DFT results

- ordered Hf0.25Ti0.75N (space group Pm-3m, #221): LDA mean density of states in a window of roughly ±0.4 eV centred on E_F 0.416 states/eV per atom
- full-Heusler MnNi2Sb, Pd(Ni), sublattice concentration 1/16: LDA mean density of states in a window of roughly ±0.4 eV centred on E_F 0.590 states/eV per atom, degree of spin polarisation around E_F -12.81 %, M_tot per cell 31.07 μB, maximum spin magnetic moment on a single atom 3.422 μB
- sudburyite (PdSb) (space group P63/mmc): PBEsol mean density of states in a window of roughly ±0.4 eV centred on E_F 0.468 states/eV per atom
- NbMoS2Se2 (space group P3m1, #156), neutral V(Nb), simulation box of 24 atoms: PBE+D3(BJ) mean density of states in a window of roughly ±0.4 eV centred on E_F 0.260 states/eV per atom
- TaMoSe3Te (space group P3m1, #156), Sb(Se) (site 2 of 3), 16.7% Sb-doped: LDA mean density of states in a window of roughly ±0.4 eV centred on E_F 0.392 states/eV per atom
- rock salt indium monoselenide: SCAN mean density of states in a window of roughly ±0.4 eV centred on E_F 0.451 states/eV per atom
- InGaSbAs (space group R3m): PBEsol mean density of states in a window of roughly ±0.4 eV centred on E_F 0.112 states/eV per atom
- V3Mn3Sn2 (space group P-6m2): LAK (remark: doubtful) mean density of states in a window of roughly ±0.4 eV centred on E_F 0.852 states/eV per atom, degree of spin polarisation around E_F -3.09 %, maximum spin magnetic moment on a single atom 3.074 μB
- GeSi8C3 (space group P3m1, #156), S(C) (site 3 of 3), sublattice concentration 1/9: revPBE+D3(BJ) mean density of states in a window of roughly ±0.4 eV centred on E_F 0.172 states/eV per atom
- Nb2CSn MAX phase (space group P63/mmc), N substituting for C, 25% N: rSCAN mean density of states in a window of roughly ±0.4 eV centred on E_F 0.500 states/eV per atom
- niobium diselenide (NbSe2) (space group P63/mmc, #194), neutral V(Nb), simulation box of 24 atoms: optB86b-vdW mean density of states in a window of roughly ±0.4 eV centred on E_F 0.607 states/eV per atom
- Ge (space group Ia-3): GFN1-xTB (tight binding) mean density of states in a window of roughly ±0.4 eV centred on E_F 0.213 states/eV per atom
- fcc titanium, neutral H(i), simulation box of 36 atoms: PBE mean density of states in a window of roughly ±0.4 eV centred on E_F 1.574 states/eV per atom
- MgAuGa (space group P-62m, #189), In(Au) (next to 6 Ga and 3 Mg), 16.7% In-doped: r²SCAN mean density of states in a window of roughly ±0.4 eV centred on E_F 0.330 states/eV per atom
- Hf2Ta3C5 (space group C2/m, #12): PBE mean density of states in a window of roughly ±0.4 eV centred on E_F 0.277 states/eV per atom
- NaBi (space group P4/mmm, #123), Ge(Bi), 25% Ge-doped: LDA mean density of states in a window of roughly ±0.4 eV centred on E_F 0.345 states/eV per atom
- Ti3S5Se (space group P3m1, #156), As(S) (site 2 of 5), sublattice concentration 1/20: r²SCAN+D3(BJ) mean density of states in a window of roughly ±0.4 eV centred on E_F 0.222 states/eV per atom
- ruthenium aluminide (RuAl) (space group R-3m, #166): LDA mean density of states in a window of roughly ±0.4 eV centred on E_F 0.729 states/eV per atom
- Ti2SnN3Br (space group P4/mmm, #123), neutral V(N) (5-fold site), simulation box of 28 atoms: revPBE mean density of states in a window of roughly ±0.4 eV centred on E_F 0.451 states/eV per atom
- Si2CGe (space group P3m1, #156), B(C) (site 3 of 4), sublattice concentration 1/12: rev-vdW-DF2 mean density of states in a window of roughly ±0.4 eV centred on E_F 0.156 states/eV per atom
- Pt2Al3 (space group P-3m1, #164), neutral V(Al) (6-fold site), simulation box of 30 atoms: r²SCAN (remark: doubtful) mean density of states in a window of roughly ±0.4 eV centred on E_F 0.212 states/eV per atom
- MnCoSn2 (space group Fm-3m, #225), Pb(Sn), 12.5% Pb-doped: vdW-DF (remark: not the ground state) mean density of states in a window of roughly ±0.4 eV centred on E_F 1.053 states/eV per atom, degree of spin polarisation around E_F -49.91 %, M_tot per cell 12.73 μB, maximum spin magnetic moment on a single atom 2.976 μB
- AlB2-type scandium diboride: revPBE mean density of states in a window of roughly ±0.4 eV centred on E_F 0.298 states/eV per atom
- spinel CuCr2Se4, neutral V(Cu), simulation box of 28 atoms: LDA mean density of states in a window of roughly ±0.4 eV centred on E_F 0.408 states/eV per atom, degree of spin polarisation around E_F 60.47 %, M_tot per cell 19.52 μB, maximum spin magnetic moment on a single atom 2.442 μB
- Ni5AuZn6 (space group Pmmm, #47), Al(Ni) (next to 4 Ni and 8 Zn), sublattice concentration 1/10: r²SCAN mean density of states in a window of roughly ±0.4 eV centred on E_F 0.357 states/eV per atom
- Li3Mg3Ag2 (space group Amm2, #38): LDA mean density of states in a window of roughly ±0.4 eV centred on E_F 0.349 states/eV per atom
- L12 CdPt3: PBEsol mean density of states in a window of roughly ±0.4 eV centred on E_F 0.799 states/eV per atom
- KTiPBr2 (space group P-6m2, #187): PBEsol mean density of states in a window of roughly ±0.4 eV centred on E_F 0.295 states/eV per atom
- beta-Sn-type indium antimonide: PBEsol mean density of states in a window of roughly ±0.4 eV centred on E_F 0.417 states/eV per atom
- fcc calcium: PBE mean density of states in a window of roughly ±0.4 eV centred on E_F 1.180 states/eV per atom, free-carrier plasma energy averaged over all directions 4.243 eV, direction-averaged ρλ 12.07 10⁻¹⁶ Ω m²
- Fe5Co (space group Cmmm, #65), Ni(Co), 25% Ni-doped: PBE mean density of states in a window of roughly ±0.4 eV centred on E_F 0.962 states/eV per atom, degree of spin polarisation around E_F -1.27 %, M_tot per cell 52.43 μB, maximum spin magnetic moment on a single atom 2.508 μB
- In2NP (space group R3m, #160): LDA mean density of states in a window of roughly ±0.4 eV centred on E_F 0.118 states/eV per atom